1. Ti2NbSb (P42/mmc): r²SCAN modulus of rigidity 49 GPa, Young's modulus (Y) 131 GPa
2. Zn3AsON3 (Cm): r²SCAN modulus of rigidity 73 GPa, Young's modulus (Y) 189 GPa
3. Sr2AgCdSnBi (P3m1): r²SCAN modulus of rigidity 25 GPa, Young's modulus (Y) 61 GPa
4. Zr3Ge (P42/n): r²SCAN modulus of rigidity 57 GPa, Young's modulus (Y) 148 GPa
5. L12 NiPt3: r²SCAN modulus of rigidity 95 GPa, Young's modulus (Y) 254 GPa
6. ScAgSn (F-43m): r²SCAN modulus of rigidity 41 GPa, Young's modulus (Y) 105 GPa
7. CsCu6F18 (P2/m): r²SCAN+U modulus of rigidity 45 GPa, Young's modulus (Y) 114 GPa
8. CsScO2 (I-42d): r²SCAN modulus of rigidity 18 GPa, Young's modulus (Y) 48 GPa